SbScSnTe4, neutral tin-on-antimony antisite defect (Sn_Sb) in a sheet, 28-atom cell, from the pure elements
functional: LDA
formation energy: -0.29 eV

ordered Zr0.5Ti0.5O2 in No. 51, (100) surface plane, 5.8 Å film
functional: r²SCAN
ionization energy: 6.70 eV

S2Se2SnZr in No. 156, gallium at the tin position (Ga_Sn), 1 in 4
functional: HSE
calculated widest gap near the Fermi level: 0.959 eV
calculated gap between filled and empty levels: 0.000 eV

Al3Zn2 in No. 12, (001) surface plane, 11.9 Å film
functional: SevenNet-0 (machine-learned potential)
surface energy: 0.51 J/m2